Calculations on Bi_Si (site 1 of 3) in cobalt hafnium zirconium silicide (Co6HfZr2Si6) (I4/mmm) (16.7% Bi) with vdW-DF-cx yield a near-Fermi-level density of states (DOS, window half-width ≈ 0.4 eV) of 0.703 states/eV per atom.
With r²SCAN, we obtain for neutral Sc_Zr in scandium zirconium antimonide (Sc3ZrSb2) (P-4m2) (24-atom cell) a near-Fermi-level density of states (DOS, window half-width ≈ 0.4 eV) of 0.770 states/eV per atom.